DFT results

The reaction Hf(NMe2)4 → C8H23HfN4* + H* (by C-H scission; Hf(NMe2)4 = tetrakis(dimethylamido)hafnium) at a full inhibitor layer of acetic acid (bound by AcOH → C2H3O2* + H*; 3.2 per nm²), less one molecule per cell, on pristine C54-TiSi2(001) (10 Pa gas pressure, 1.57 nm² cell) was studied in transition-state theory on rev-vdW-DF2//r2SCAN+rVV10 (remark: not checked against measurements; the slab has a lower form; with estimated vibrations), where its activation energy for reaction out of the adsorbed state from the Arrhenius equation at 250 °C equals 1.08 eV, its log10 of the forward rate constant from the adsorbed state (s⁻¹) at 250 °C equals 2.7, its base-10 logarithm of the reverse rate coefficient in s⁻¹ at 250 °C equals 10.5 and its log10 of the reaction probability at 250 °C equals -7.6. The recoil ejection of Si from the surface of bare α-quartz SiO2(0001), closed by siloxane bridges (Si sitting 0.63 Å below the top atom, 4-fold coordinated to substrate O, kicked straight out along the normal, lateral cell area 1.44 nm², 0 K) was studied in RPBE on r2SCAN geometries (remark: not checked against measurements), where its unrelaxed removal energy of neutral Si (all atoms fixed) equals 19.32 eV.